Task: estimate the r2SCAN result for Ta2CoAl3 [R-3m].
Answer: a-axis length 5.061 Å, unit-cell edge length c 11.79 Å, density 9.561 g/cm³, mean nearest-neighbor separation 2.592 Å, minimum distance from Co to its nearest neighbors 2.448 Å and longest Co bond length in the first coordination shell 2.448 Å

Q: What does r2SCAN give for NaIrSSe [R3m]?
A: The a-axis length is 3.725 Å, the unit-cell edge length c is 19.40 Å, the density is 6.970 g/cm³ and the mean nearest-neighbor separation is 2.552 Å.

Q: What does PET-OMat-S (machine-learned potential) give for Ti3Cu2 [I4/mmm] (on the lattice of Zr3Cu2) (remark: without LO-TO splitting)?
A: The ω_max(Γ) is 175 1/cm.

Task: estimate the r²SCAN+rVV10 result for GaSb3SeTe5 [Pm].
Answer: atomic volume 30.9 Å^3/atom